Ba4P2S(100) slab (I-42d, #122) by r2SCAN+rVV10 (remark: may be polar) → γ_surf 0.83 J/m^2
intermetallic NbFe2(331) slab (Fd-3m, #227) by r2SCAN+rVV10 → γ_surf 3.09 J/m^2